First-principles data

(0001) face of wurtzite-structure ZnO after hydroxylation, carrying 5.6 OH bridges per nm², C atom (in C2H6In; bonded to 3 H and In; one of 2 alike) of the adsorbed product of the step O-H* + InMe3 → O-InMe2* + CH4, 0.92 nm⁻² coverage / r2SCAN ΔSCF on r2SCAN+rVV10 geometries (remark: its lab check passed, but had no case like this; the slab has an unscreened polarization field; the slab's own field lowers the top's lines by roughly 0.2 eV against the substrate's; the product may have lower forms) / C 1s core ionization energy (relative to the vacuum level of the surface with no adsorbate, calibrated using one experimental peak) 287.10 eV
AuAl$_{2}$ (Fm$\bar{3}$m, cubic), Vac$_\text{Al}$ defect / r2SCAN + transition-state theory with r2SCAN vibrations (remark: this method missed its lab check on diffusion in compounds) / log10 D$_{d}$ (D$_{d}$ in cm²/s, diffusivity of the defect itself, T = 300 °C) -10.8
gas-phase reaction SnF3Cl → SnF2Cl + F / a collision-limit estimate on ωB97M(2)//PBE0-D3(BJ) (remark: not checked against measurements) / log10 of the upper limit to the high-pressure-limit rate constant (s⁻¹) at 200 °C -32.1 / log10 of the upper limit to the high-pressure-limit rate constant (s⁻¹) at 300 °C -23.4 / log10 of the upper limit to the high-pressure-limit rate constant (s⁻¹) at 400 °C -17.3
an isolated pair of neutral Si and Sc atoms, lowest electronic state found, spin-unrestricted / scalar-relativistic ωB97M-V (remark: unlike r2SCAN's) / twice the total spin projection (2S_z) at 2.2 Å 3
gas-phase ion-pair formation e⁻ + Zn(OH)(acac) → Zn(OH)⁺ + acac⁻ + e⁻, acac: acetylacetonato / ωB97M-V//ωB97X-D3(BJ) (remark: not checked against measurements) / E$_{th}$ (thermochemical, 0 K) 10.02 eV
amorphous In-Ga-Zn-O (In:Ga:Zn = 4:1:1), nearest metal to an H on metal at an O vacancy holding one H (charge -1; with two electrons trapped on metals) / LAK on r2SCAN geometries (remark: such values missed their lab check, which had only other elements; a learned potential made the glass; most sites may ionize in a larger cell; some sites include a lasting rearrangement of the glass; most sites are probably less stable than at charge +1) / unsigned ¹¹⁵In QCC (C_Q), avg. of 4 In sites 228 MHz / magnitude of the ¹¹⁵In NQCC C_Q, lowest of 4 In-occupied sites 115 MHz / max. absolute ¹¹⁵In QCC (C_Q, 4 In sites) 382 MHz / 1σ dispersion in the magnitude of C_Q (e²qQ/h) for ¹¹⁵In over 4 indium sites 116 MHz
dissociation step *CCCCC → *CCCC + *C on the Si-terminated (10$\bar{1}$2) facet of NbSi$_{2}$ / optB88-vdW//rev-vdW-DF2 (remark: not checked against measurements) / reaction energy for separately adsorbed reactants and products -0.50 eV
first transition state in the aqueous cleavage of the Si-O bond of Si(OSiH3)2(CH3)-OSiH3 (a cluster model of a low-k organosilicate) by H2O2 (keeping its O-O bond), 3 further explicit waters, etchant at 1 mol/L, associative path; at this point: Si-O forms and 2 H transfers / B3LYP-D4/C-PCM / internuclear distance of the scissile Si–O bond to the leaving group 1.696 Å / abs(ν$_{imag}$) 515 1/cm / length of the forming Si–O bond 1.882 Å / angle between the incoming and leaving groups at the reaction center 91 deg
gaseous acetone, C atom (bonded to O and 2 C), gas phase, single molecule / r2SCAN+rVV10 / bond distance R(C–O) 1.21 Å / d(C–C) 1.51 Å
α-PbO$_{2}$-type TiO$_{2}$ with 5 Hf substituted for Ti per 8 formula units, space group P1, single quasi-random configuration, relaxed stress-free cell / r2SCAN+rVV10 (remark: not checked against measurements; the α-PbO2-type cell's phonons weren't tested) / average Hf–ligand bond length 2.067 Å / Hf effective coordination number 5.8 / average Ti–ligand bond length 1.949 Å / Ti effective coordination number 5.3
dried a-SiO$_{2}$ substrate with strained Si exposed at the surface and free OH at 1.4 groups/nm², HfCl4 adsorbed on a full inhibitor layer of aniline (bound by aniline → C6H6N* + H*; 1.4 per nm²), less one molecule per cell,, A = 1.45 nm² per cell / ωB97M-V//r2SCAN+rVV10 (remark: not checked against measurements; one patch of a glass that a learned potential made; the slab has a lower form) / adsorption energy for molecular (undissociated) adsorption, negative if favourable -1.45 eV
the reaction SiIOC(CH3)(CHC(CH3)(O))* → acac* + SiI* on Ni/Si-terminated NiSi(111), acac: acetylacetonate / harmonic transition-state theory on rev-vdW-DF2 (remark: this method missed its lab check on barriers; the barrier may be too low, as DFT didn't follow the whole path) / log10 of the rate constant of the forward reaction in s⁻¹ at 200 °C 8.4 / log10 of the rate constant of the forward reaction in s⁻¹ at 300 °C 9.4 / log10 of the rate constant of the forward reaction in s⁻¹ at 400 °C 10.1 / log10 k$_{b}$ (s⁻¹ per site, unit coverages) at 300 °C 3.0
aqueous reaction with reactants H$_{2}$O$_{2}$ and Ge(OH)$_{3}$(OSiH$_{3}$) and products Ge(OH)$_{3}$(OOH) and SiH$_{3}$(OH), non-ionized species at 1 mol·L⁻¹ in pure water, solvent not modeled explicitly / PBE0-D3(BJ)/SMD//B3LYP-D4 (remark: checked against only a few measurements) / ΔG$_{rxn}$ at 25 °C 22.5 kJ mol⁻¹
sixfold-coordinated site on ScF$_{3}$(100), reaction Sc* + 3 F* + 3 SiCl4(g) → Sc vacancy + ScCl3(g) + 3 SiFCl3(g) at a top Sc atom (originally bonded to 6 F), surface area of 1.62 nm² per cell / rev-vdW-DF2//r2SCAN+rVV10 (remark: r2SCAN+rVV10 missed its lab check on which materials etch; includes a rearrangement of the surface; the vacancy's form may be peculiar to r2SCAN+rVV10) / overall ΔE per removed atom 3.43 eV
amorphous In-Ga-Zn oxide (In:Ga:Zn = 1:1:2), 13 O atoms (those within 4 Å of the defect) at an O vacancy (charge 0; the missing O was bonded to 1 In and 2 Zn; nearest metals In at 1.8 Å, Zn at 1.8 Å, Zn at 2.2 Å, Zn at 2.8 Å and In at 3.4 Å) / r2SCAN meta-GGA (remark: not checked against measurements; a learned potential made the glass) / site-averaged initial-state O 1s CLBE shift relative to the same sites without the defect -0.11 eV
aqueous cleavage of the In-O bond of In(OH)2(H2O)-OSn(OH)3 (a cluster model of an oxide of In, Ga, Zn or Sn, such as IGZO or ITO) by HF2⁻, extra explicit waters: 3, etchant: 1 M, path: new group binds to the metal first / ωB97M-V/C-PCM//B3LYP-D4 (remark: this method missed its lab check; rough, as its top isn't a saddle; the metal has fewer neighbors than in many solids, so may react far more easily than its film; the metal may hold too few waters; ωB97M-V's barriers on metals are below measured ones; forms with a further bridge, which can be much lower, were left out) / free energy of activation ΔG$_{act}$ (25 °C, max. rise from reactants or any prior minimum) 37.3 kJ mol⁻¹ / common logarithm of the transition-state theory (TST) rate per bond per second in 1 molar etchant at 25 °C 6.3
solid Cu(C8H14NO)2 (C8H14NO has SMILES CC([O-])=CC(C)=NC(C)C), molecular crystal, space group C2/c, 2 formula units per primitive cell / rev-vdW-DF2 (remark: this method missed its lab check on differences between like compounds; melting and decomposition are ignored; this method overstates metal-organics' vapor pressures, on average over tenfold; this functional's sublimation energies depend on the pseudopotentials) / decimal logarithm of the saturated vapour pressure in Pa at 25 °C -4.3 / decimal logarithm of the saturated vapour pressure in Pa at 100 °C 0.0 / decimal logarithm of the saturated vapour pressure in Pa at 150 °C 2.0 / decimal logarithm of the saturated vapour pressure in Pa at 200 °C 3.6 / temperature at which the vapour pressure of the solid reaches 1 Torr 426 K
w-AlN with 6.25% Hf and 2.08% compensating vacancies on the cation sublattice, zero external stress, random alloy modelled by one Al$_{44}$Hf$_{3}$N$_{48}$ SQS / r2SCAN+rVV10 (remark: this method missed its lab check) / k_t² 9.1 %
CHC(a) → CH(a) + C(a) on the tungsten (110) surface / RPBE//rev-vdW-DF2 / energy barrier for the surface reaction from the adsorbed initial state 1.33 eV
O-site F dopant in a-InGaZnO$_{4}$ (3 K/ps quench), parent site O, CN = 4: Ga 1.85 Å, Zn 2.03 Å, Zn 2.07 Å, Zn 2.09 Å, Fermi level: CBM, references: ½F$_{2}$, ½O$_{2}$ / DD-PBE0 (remark: a learned potential made the glass; not checked against measurements; one site in one model) / formation energy at charge +1 -0.36 eV / formation energy at charge -1 0.50 eV
decomposition of chemisorbed or physisorbed CH$_{2}$NC(CH$_{3}$)NC to surface-bound CHNC(CH$_{3}$)NC and H on Co/Si-terminated CoSi(100) / harmonic transition-state theory on rev-vdW-DF2 (remark: this method missed its lab check on barriers) / log10 of the rate constant of the forward reaction in s⁻¹ at 200 °C 5.6 / log10 of the rate constant of the forward reaction in s⁻¹ at 300 °C 6.9 / log10 of the rate constant of the forward reaction in s⁻¹ at 400 °C 7.8 / log10 k$_{b}$ (s⁻¹ per site, unit coverages) at 300 °C 9.1
Cu(111) with one top-layer Cu atom replaced by Hf / rev-vdW-DF2 / Hf height above the topmost atoms of the clean surface 0.29 Å / off-site displacement of Hf 0.29 Å / r(Hf–nearest Cu) 2.61 Å / Bader effective charge of Hf 1.28 e / maximal displacement magnitude among host atoms 0.05 Å
GaN (P6$_{3}$mc, hexagonal), wurtzite-type, sheared along [0001] on (11$\bar{2}$0) with the remaining stresses relaxed to zero / r2SCAN meta-GGA / ρv² of the slowest elastic wave under 21% shear strain 46.0 GPa / ρv² of the slowest elastic wave under 31.5% shear strain 1.2 GPa
an interstitial O2 molecule in amorphous In-Zn oxide (In:Zn = 1:3), mean over sites beside voids / HSE06 hybrid DFT (remark: a learned potential made the glass; not checked against measurements, and a related check on crystals missed) / charge-state transition level (0/2−) under the CBM 0.53 eV / charge-state transition level (0/−) under the CBM 0.75 eV / charge-state transition level (−/2−) under the CBM 0.30 eV
Si$_{0.5}$Ge$_{0.5}$(100)-(2×1) precovered with 1 ML H (one per dimer atom), after adsorptive uptake of 19.6 O/nm², removal of one surface atom as GeO(g), surface area of 1.23 nm² per cell / r2SCAN+rVV10 (remark: not checked against measurements; a rebuilt layer, which a real surface needn't reach; an upper bound; one random arrangement of the alloy) / lowest removal energy found among the sites, with any ligands supplied by the surface 2.66 eV
bare Mo(110) surface, C atom (bonded to H, O and C, and to 2 Mo of the surface) of intact adsorbed butanal, 0.89 nm⁻² coverage / RPBE ΔSCF on r2SCAN+rVV10 geometries (remark: not checked against measurements) / core-level C 1s binding-energy shift (relative to C bonded to H, O and C in gaseous butanal, after adding the adsorbate-free surface's work function) -3.48 eV
NiAl (Pm$\bar{3}$m, cubic), (3 -1 1) surface, unreconstructed, vicinal to Al-ended (100), second lowest-energy edge termination in PBEsol at midway chemical potentials, whose least coordinated atom is Al with 6 neighbours, stoichiometric / DFT (PBEsol) (remark: not checked against measurements) / WF 3.96 eV
an O vacancy near the interface of amorphous SiO2 on amorphous InGaZnO4, 6.3 Å into the amorphous InGaZnO4 from interface 2, total charge 0, reaction: the O vacancy + H2 → 2 H on its cations / HISS + transition-state theory with a kT/h prefactor (remark: one path at one site in one model; an end point may not be fully relaxed; more than one step, with one saddle converged; the products have a lower arrangement; not checked against measurements) / log10 of the backward rate constant in s⁻¹, including ZPE correction, at 125 °C 0.4 / log10 of the backward rate constant in s⁻¹, including ZPE correction, at 400 °C 5.7
aqueous [Co(NH3)3(OH)]⁺, tetrahedral, quartet / B3LYP-D4/C-PCM with no outer waters / highest normal-mode frequency (harmonic) 3804 1/cm
M-phase (P21/c) ZrO$_{2}$ (010) film with 6 layers of metal ions and vacuum on both sides, 1×2 surface cell, no adsorbates / HSE06 on r2SCAN+rVV10 geometries (remark: not checked against measurements; the k-mesh can miss a band edge) / mean electron affinity χ of the two faces, referenced to the bulk conduction band minimum 3.60 eV
gas-phase dissociative ionization e⁻ + Mo(vinyl)F5 → MoF5⁺ + C2H3 + 2 e⁻ / B2GP-PLYP-D3(BJ)//ωB97X-D3(BJ) (remark: not checked against measurements) / E$_{th}$ (thermochemical, 0 K) 11.45 eV
Pt_3 cluster on the clean m-HfO$_{2}$($\bar{1}$11) surface, most stable configuration found, no reaction with the surface / r2SCAN+rVV10 (remark: this method missed its lab check; rests on an intact structure that is metastable against reacting with the surface) / island binding energy per atom with respect to well-separated adatoms (> 0 if bound) 1.13 eV / detachment energy of one atom to an isolated adatom 1.83 eV